When Nb_W substitutional defect in amorphous W2N (sample mean, one value per site) is calculated with PBEsol on r²SCAN geometries (remark: not checked against measurements; a learned potential made the glass), the E_sub with μ_Nb and μ_W set to the bulk elements is -0.57 eV. When W in place of one Si atom 1.4 Å below the Si-terminated MnP-type RhSi(011) surface (axes b < a < c) is calculated with rev-vdW-DF2 (remark: this method missed its lab check on pure metals; a whole plane shifted sideways, so it may depend on the slab's size), the W_Si defect formation energy with chemical potentials from solid W and solid Si is 3.14 eV.